{"compound": "PdNiGeSi", "space_group": "Pmn21", "method": "MACE-MPA-0 (machine-learned potential)", "bulk modulus B [GPa]": 138}